{"compound": "Si3N4 on the polar faces of Al0.25Ga0.75N", "system": "N atom (bonded to 3 Si at 1.70 to 1.78 Å; 1.8 Å from the defect's centre; 3.7 Å into the amorphous Si3N4 from the interface at the N face (000-1) of Al0.25Ga0.75N) at a Si dangling bond (backed by three N) (charge 0; spin moment 1 μB; 5.1 Å into the amorphous Si3N4 from the interface at the N face (000-1) of Al0.25Ga0.75N) in a stack", "method": "PBEsol ΔSCF on HSE06 geometries", "remark": "atoms' shifts narrowly missed their lab check; one small model of the interface; includes this model's interface dipole", "initial-state N 1s CLS vs. the mean line of the defect-free Al0.25Ga0.75N interior [eV]": -0.55, "N 1s core-level shift due to final-state screening, measured from the interior average of the Al0.25Ga0.75N with the defect absent [eV]": 0.53}
{"compound": "Al0.25Ga0.75N/GaN(0001) with the Al0.25Ga0.75N coherently strained to the substrate", "system": "N atom (bonded to 1 Al at 1.89 Å and 3 Ga at 1.95 to 1.96 Å; 3.2 Å from the defect's centre; 1.0 Å into the Al0.25Ga0.75N from the interface at the Ga face (0001) of GaN) at an N vacancy (charge 0; spin moment 1 μB; 1.6 Å into the GaN from the interface at the Ga face (0001) of GaN) in a stack", "method": "PBEsol ΔSCF on HSE06 geometries", "remark": "atoms' shifts narrowly missed their lab check; one small model of the interface; the alloy is an ordered stand-in", "contribution of initial-state effects to the nitrogen 1s XPS shift compared with the same atom without the defect [eV]": -0.01, "N 1s chemical shift due to final-state effects, relative to the same atom in the defect-free system [eV]": -0.18}
{"compound": "hydroxylated hexagonal La2O3(0001) (10.0 OH/nm²)", "system": "N atom (in C4H13HfN2O; bonded to 2 C and Hf; accepting an H bond from O; one of 2 alike) of the adsorbed product of the step O-Hf(NMe2)3* + H2O → O-Hf(NMe2)2(OH)* + HNMe2 (earlier: Hf(NMe2)4 binds at O-H and loses NMe2 as HNMe2), coverage 0.83 per nm²", "method": "r²SCAN ΔSCF on r²SCAN+rVV10 geometries", "remark": "not checked against measurements; one of several forms of this termination; the surface is metastable, as it has a lower form; the product may have lower forms", "N 1s BE shift due to initial-state effects, relative to N with bonds to 2 C and Hf in Hf(NMe2)4 vapor [eV]": -1.21}
{"compound": "Ru(0001) fully covered with fcc-site H", "system": "N atom (in a molecule with no bond to the surface; bonded to H, C and N) of intact adsorbed benzotriazole, coverage 0.99 per nm²", "method": "r²SCAN ΔSCF on r²SCAN+rVV10 geometries", "remark": "not checked against measurements", "initial-state part of the N 1s shift (relative to N bonded to H, C and N in gaseous benzotriazole, after adding the adsorbate-free surface's work function) [eV]": 0.40}